DFT results

At the r²SCAN level, KLiN2H4S2O6 (space group P21) shows a bulk-to-shear modulus ratio of 1.80, a compressional wave velocity of 4.51 km s⁻¹, a speed of sound (transverse waves) of 2.55 km s⁻¹, a Debye velocity of 2.83 km s⁻¹, a TD of 372 K and a κL,min of 1.0 W m⁻¹ K⁻¹.
According to r2SCAN+U, PbCo3P4O14 (space group P21/c) has a bulk-to-shear modulus ratio of 2.12, a compressional wave velocity of 5.86 km s⁻¹, a speed of sound (transverse waves) of 3.15 km s⁻¹, a Debye velocity of 3.52 km s⁻¹, a TD of 461 K and a κL,min of 1.3 W m⁻¹ K⁻¹.
At the r²SCAN level, Ni2NdGe2 (space group I4/mmm) (remark: metallic, and in good metals electrons carry most of the heat) shows a bulk-to-shear modulus ratio of 2.25, a compressional wave velocity of 4.91 km s⁻¹, a speed of sound (transverse waves) of 2.59 km s⁻¹, a Debye velocity of 2.90 km s⁻¹, a TD of 338 K and a κL,min of 0.86 W m⁻¹ K⁻¹.
According to r²SCAN, Pd9Fe2Sc (space group P4/mmm) (remark: metallic, and in good metals electrons carry most of the heat) has a bulk-to-shear modulus ratio of 2.62, a compressional wave velocity of 5.06 km s⁻¹, a speed of sound (transverse waves) of 2.55 km s⁻¹, a Debye velocity of 2.86 km s⁻¹, a TD of 346 K and a κL,min of 0.94 W m⁻¹ K⁻¹.
At the r2SCAN+rVV10 level, C14H23NOSi (space group P-1) shows a bulk-to-shear modulus ratio of 1.96, a compressional wave velocity of 3.53 km s⁻¹, a speed of sound (transverse waves) of 1.94 km s⁻¹, a Debye velocity of 2.16 km s⁻¹, a TD of 318 K and a κL,min of 1.0 W m⁻¹ K⁻¹.
At the r²SCAN level, ZnSr6Ba3 (space group P-3m1) (remark: metallic, and in good metals electrons carry most of the heat) shows a bulk-to-shear modulus ratio of 1.87, a compressional wave velocity of 2.54 km s⁻¹, a speed of sound (transverse waves) of 1.42 km s⁻¹, a Debye velocity of 1.58 km s⁻¹, a TD of 122 K and a κL,min of 0.20 W m⁻¹ K⁻¹.
At the r²SCAN level, Ba2CuSi2O7 (space group P-421m) shows a bulk-to-shear modulus ratio of 2.17, a compressional wave velocity of 5.73 km s⁻¹, a speed of sound (transverse waves) of 3.06 km s⁻¹, a Debye velocity of 3.42 km s⁻¹, a TD of 410 K and a κL,min of 1.1 W m⁻¹ K⁻¹.
At the r2SCAN+rVV10 level, Tb6IrBr10 (space group P-1) shows a bulk-to-shear modulus ratio of 1.68, a compressional wave velocity of 2.57 km s⁻¹, a speed of sound (transverse waves) of 1.48 km s⁻¹, a Debye velocity of 1.64 km s⁻¹, a TD of 156 K and a κL,min of 0.31 W m⁻¹ K⁻¹.
According to r2SCAN+U, CrVMo2O6 (space group R3) has a bulk-to-shear modulus ratio of 2.50, a compressional wave velocity of 7.36 km s⁻¹, a speed of sound (transverse waves) of 3.76 km s⁻¹, a Debye velocity of 4.21 km s⁻¹, a TD of 564 K and a κL,min of 1.7 W m⁻¹ K⁻¹.
According to r²SCAN, Al2AsP (space group P-4m2) has a bulk-to-shear modulus ratio of 1.72, a compressional wave velocity of 6.94 km s⁻¹, a speed of sound (transverse waves) of 3.97 km s⁻¹, a Debye velocity of 4.41 km s⁻¹, a TD of 471 K and a κL,min of 1.1 W m⁻¹ K⁻¹.
According to r²SCAN, Zn2AuNi (space group I4/mmm) (remark: metallic, and in good metals electrons carry most of the heat) has a bulk-to-shear modulus ratio of 3.47, a compressional wave velocity of 4.25 km s⁻¹, a speed of sound (transverse waves) of 1.94 km s⁻¹, a Debye velocity of 2.19 km s⁻¹, a TD of 273 K and a κL,min of 0.80 W m⁻¹ K⁻¹.
According to r²SCAN, Ni3InTe2 (space group I4/mmm) (remark: metallic, and in good metals electrons carry most of the heat) has a bulk-to-shear modulus ratio of 2.19, a compressional wave velocity of 4.15 km s⁻¹, a speed of sound (transverse waves) of 2.21 km s⁻¹, a Debye velocity of 2.47 km s⁻¹, a TD of 273 K and a κL,min of 0.66 W m⁻¹ K⁻¹.
At the r²SCAN level, MnVP2 (space group Pmc21) (remark: metallic, and in good metals electrons carry most of the heat) shows a bulk-to-shear modulus ratio of 0.84, a compressional wave velocity of 6.15 km s⁻¹, a speed of sound (transverse waves) of 4.17 km s⁻¹, a Debye velocity of 4.55 km s⁻¹, a TD of 564 K and a κL,min of 1.4 W m⁻¹ K⁻¹.
At the r²SCAN level, Nb2Mn3Ge (space group R-3m) (remark: metallic, and in good metals electrons carry most of the heat) shows a bulk-to-shear modulus ratio of 1.19, a compressional wave velocity of 5.81 km s⁻¹, a speed of sound (transverse waves) of 3.65 km s⁻¹, a Debye velocity of 4.02 km s⁻¹, a TD of 488 K and a κL,min of 1.2 W m⁻¹ K⁻¹.
At the r²SCAN level, Ru2CaBaGe2 (space group P4mm) (remark: metallic, and in good metals electrons carry most of the heat) shows a bulk-to-shear modulus ratio of 1.48, a compressional wave velocity of 3.67 km s⁻¹, a speed of sound (transverse waves) of 2.19 km s⁻¹, a Debye velocity of 2.42 km s⁻¹, a TD of 252 K and a κL,min of 0.54 W m⁻¹ K⁻¹.
According to r²SCAN, PtHfSi (space group Pnma) (remark: metallic, and in good metals electrons carry most of the heat) has a bulk-to-shear modulus ratio of 1.86, a compressional wave velocity of 5.04 km s⁻¹, a speed of sound (transverse waves) of 2.82 km s⁻¹, a Debye velocity of 3.14 km s⁻¹, a TD of 371 K and a κL,min of 0.94 W m⁻¹ K⁻¹.
At the r²SCAN level, In3PtSr3Ge2 (space group P-62m) (remark: metallic, and in good metals electrons carry most of the heat) shows a bulk-to-shear modulus ratio of 1.52, a compressional wave velocity of 3.93 km s⁻¹, a speed of sound (transverse waves) of 2.32 km s⁻¹, a Debye velocity of 2.57 km s⁻¹, a TD of 261 K and a κL,min of 0.55 W m⁻¹ K⁻¹.
According to r²SCAN, PdCuP2O7 (space group C2/c) has a bulk-to-shear modulus ratio of 1.84, a compressional wave velocity of 5.07 km s⁻¹, a speed of sound (transverse waves) of 2.85 km s⁻¹, a Debye velocity of 3.17 km s⁻¹, a TD of 410 K and a κL,min of 1.1 W m⁻¹ K⁻¹.
At the r2SCAN+rVV10 level, CuLa3SiSe7 (space group P63) shows a bulk-to-shear modulus ratio of 1.90, a compressional wave velocity of 4.17 km s⁻¹, a speed of sound (transverse waves) of 2.32 km s⁻¹, a Debye velocity of 2.58 km s⁻¹, a TD of 262 K and a κL,min of 0.57 W m⁻¹ K⁻¹.
At the r2SCAN+U level, MnV3Sb2P6O24 (space group P1) shows a bulk-to-shear modulus ratio of 2.01, a compressional wave velocity of 5.08 km s⁻¹, a speed of sound (transverse waves) of 2.78 km s⁻¹, a Debye velocity of 3.10 km s⁻¹, a TD of 390 K and a κL,min of 1.1 W m⁻¹ K⁻¹.
At the r²SCAN level, GaIn4RhSc (space group P4/mmm) (remark: metallic, and in good metals electrons carry most of the heat) shows a bulk-to-shear modulus ratio of 2.26, a compressional wave velocity of 4.19 km s⁻¹, a speed of sound (transverse waves) of 2.21 km s⁻¹, a Debye velocity of 2.47 km s⁻¹, a TD of 267 K and a κL,min of 0.63 W m⁻¹ K⁻¹.
At the r²SCAN level, InCuNiY (space group F-43m) (remark: metallic, and in good metals electrons carry most of the heat) shows a bulk-to-shear modulus ratio of 3.31, a compressional wave velocity of 4.30 km s⁻¹, a speed of sound (transverse waves) of 2.00 km s⁻¹, a Debye velocity of 2.25 km s⁻¹, a TD of 258 K and a κL,min of 0.69 W m⁻¹ K⁻¹.
According to r²SCAN, Cu2Y2O2SeS (space group P4mm) has a bulk-to-shear modulus ratio of 2.31, a compressional wave velocity of 5.03 km s⁻¹, a speed of sound (transverse waves) of 2.64 km s⁻¹, a Debye velocity of 2.95 km s⁻¹, a TD of 350 K and a κL,min of 0.91 W m⁻¹ K⁻¹.
At the r²SCAN level, Fe3VTa4 (space group Pmmm) (remark: metallic, and in good metals electrons carry most of the heat) shows a bulk-to-shear modulus ratio of 2.89, a compressional wave velocity of 4.76 km s⁻¹, a speed of sound (transverse waves) of 2.32 km s⁻¹, a Debye velocity of 2.60 km s⁻¹, a TD of 317 K and a κL,min of 0.88 W m⁻¹ K⁻¹.